First-principles data

the sublimation 1/2 Ga2(C7H17N2)2H4(s) → GaC7H19N2(g) (C7H17N2 has SMILES CN(C)CC(C)(C)C[NH-]), molecular crystal, space group P21/c, 2 formula units per primitive cell by PBE0-D4//rev-vdW-DF2 (remark: the same calculation in rev-vdW-DF2 missed its lab check on differences between like compounds) -> static sublimation energy (no vibrations) 119.0 kJ/mol, sublimation enthalpy at 298 K (estimated as the static energy minus 2RT) 114.1 kJ/mol